Formula; Case; Theory; Remark; Quadrupole coupling C_Q of ⁷¹Ga [MHz]; Field-gradient asymmetry η
non-crystalline In-Ga oxide of metal composition In:Ga = 1:2; "Ga atom (bonded to 5 O; 2.34 Å from the defect) at interstitial H (charge -1; as a hydroxyl; nearest metals Ga at 2.3 Å, In at 2.5 Å, In at 2.5 Å, In at 2.8 Å and Ga at 3.1 Å)"; r2SCAN meta-GGA; "such values missed their lab check; a learned potential made the glass; metals trap two of the electrons, and in HSE06 such forms are almost never as stable as charge +1; includes a lasting rearrangement of the glass"; 18.6; 0.47